Simulation summary

compound & system & functional & remark & desorption energy of the gas-phase product [eV] \\
\hline
α-cristobalite SiO2(101) with 4.9 NH2 per nm² & etch step (*O)SiF3 + HCl(g) → *OH + SiClF3(g) (HCl breaking the last Si-O back bond; once the site has reacted with 2 HF), 1.63 nm² cell & rev-vdW-DF2//r2SCAN+rVV10 & not checked against measurements; a better way to the gas may need less; the surface is metastable, as it has a lower form & 0.40 \\